rev-vdW-DF2 predicts that single H atom adsorbed on Rh(211) with 1.7 preadsorbed hexafluoroacetylacetonate ligands per nm² (1.78 nm² cell, hfac: hexafluoroacetylacetonate) (remark: this method missed its lab check on clean surfaces; the layer has a lower arrangement that the search missed; the search may have missed a lower arrangement of the layer; the clean surface's cell may differ in width) has an adsorption energy penalty vs. the clean surface (positive = weaker binding) of 0.02 eV.
r2SCAN+rVV10//rev-vdW-DF2 predicts that Al(CH3)3(ads) on I-precovered Mo(110) with an I areal density of 5.3 × 10^14 cm⁻² (A = 1.12 nm²) (remark: the same calculation in rev-vdW-DF2 missed its lab check on clean surfaces; an adsorbed state may be short-lived; it binds differently on the clean surface) has an adsorption energy penalty vs. the clean surface (positive = weaker binding) of 1.63 eV.
RPBE//rev-vdW-DF2 gives HCHO on Ru(0001) at an initial Cp coverage of 1.9 nm⁻² (A = 1.59 nm²) (remark: the same calculation in rev-vdW-DF2 missed its lab check on clean surfaces; the clean surface's cell may differ in width) an adsorption energy penalty vs. the clean surface (positive = weaker binding) of 0.13 eV.
RPBE//rev-vdW-DF2 gives CH3* on Co–Si-terminated CoSi(100) with 1.9 preadsorbed Cp groups per nm² (A = 1.56 nm²) (remark: the same calculation in rev-vdW-DF2 missed its lab check on clean surfaces; the clean surface's cell may differ in width) an adsorption energy penalty vs. the clean surface (positive = weaker binding) of 0.14 eV.
rev-vdW-DF2 predicts that AlH3(N(CH3)3) adsorbed on Al/Ni-terminated NiAl(110) precovered with 3.7 (Cp) per nm² (A = 1.64 nm²) (remark: this method missed its lab check on clean surfaces; the layer rearranges into a higher form than its reference, and a lower one may exist; the clean surface's cell may differ in width) has an adsorption energy penalty vs. the clean surface (positive = weaker binding) of 0.86 eV.
optB88-vdW//rev-vdW-DF2 predicts that AlCl3 on Al/Sc-terminated Al3Sc(111) with 2.5 Me-amd nm⁻² preadsorbed (2.03 nm² cell, Me-amd: N,N'-dimethylacetamidinate) (remark: the same calculation in rev-vdW-DF2 missed its lab check on clean surfaces; the layer rearranges into a higher form than its reference, and a lower one may exist; the clean surface's cell may differ in width) has an adsorption energy penalty vs. the clean surface (positive = weaker binding) of -0.12 eV.
optB88-vdW//rev-vdW-DF2 gives RuCl2(CO)3 adsorbed on Al-terminated RuAl(100) precovered with 3.7 Cl per nm² (1.07 nm² cell) (remark: the same calculation in rev-vdW-DF2 missed its lab check on clean surfaces; an adsorbed state may be short-lived; it may split as it lands; the search may have missed a lower arrangement of the layer) an adsorption energy penalty vs. the clean surface (positive = weaker binding) of 0.33 eV.
RPBE//rev-vdW-DF2 gives SiHCl2 adsorbed on Si-terminated TaSi2(10-12) precovered with 7.9 Br per nm² (A = 1.53 nm²) (remark: the same calculation in rev-vdW-DF2 missed its lab check on clean surfaces; the surface itself rearranges; the layer rearranges into a higher form than its reference, and a lower one may exist; an adsorbed state may be short-lived; the layer has a lower arrangement that the search missed; may include a further rebuilding of the surface) an adsorption energy penalty vs. the clean surface (positive = weaker binding) of 1.80 eV.
rev-vdW-DF2 gives IrCp(CO)2 adsorbed on Ir(211) precovered with 5.5 H per nm² (A = 1.82 nm²) (remark: this method missed its lab check on clean surfaces; an adsorbate's ring lies on the surface, and has nearly left its metal; a pose with a barely broken bond is lower; an adsorbed state may be short-lived; it may split as it lands) an adsorption energy penalty vs. the clean surface (positive = weaker binding) of 1.26 eV.
optB88-vdW//rev-vdW-DF2 predicts that SiCl4 on Si-terminated tetragonal MoSi2(112) in the presence of preadsorbed molybdenum (19.4 × 10¹⁴ atoms/cm²) (A = 1.24 nm²) (remark: the same calculation in rev-vdW-DF2 missed its lab check on clean surfaces; an adsorbed state may be short-lived; it may split as it lands; it binds differently on the clean surface) has an adsorption energy penalty vs. the clean surface (positive = weaker binding) of -0.57 eV.
rev-vdW-DF2 gives Si3H8 adsorbed on Si-terminated Mo3Si(110) precovered with 5.9 I per nm² (A = 1.35 nm²) (remark: this method missed its lab check on clean surfaces; it may split as it lands; it binds differently on the clean surface) an adsorption energy penalty vs. the clean surface (positive = weaker binding) of 1.79 eV.
r2SCAN+rVV10//rev-vdW-DF2 gives Si2H6* on Ni/Si-terminated NiSi(111) bearing 1.9 pre-adsorbed 1-dimethylamino-2-propoxide (dmap) ligands per nm² (1.54 nm² cell, dmap: 1-dimethylamino-2-propoxide) (remark: the same calculation in rev-vdW-DF2 missed its lab check on clean surfaces; an adsorbed state may be short-lived; the layer has a lower arrangement that the search missed; the clean surface's cell may differ in width) an adsorption energy penalty vs. the clean surface (positive = weaker binding) of 0.04 eV.
RPBE//rev-vdW-DF2 predicts that Si3H8(ads) on TiSi2(111) (C54 phase, Si-terminated, precovered with CH3CH(CH3)O at 4.4 × 10¹⁴ cm⁻²) (A = 1.36 nm²) (remark: the same calculation in rev-vdW-DF2 missed its lab check on clean surfaces; the surface itself rearranges; the layer rearranges into a lower form than its reference; an adsorbed state may be short-lived; it may split as it lands; the search may have missed a lower arrangement of the layer; it binds differently on the clean surface) has an adsorption energy penalty vs. the clean surface (positive = weaker binding) of -0.24 eV.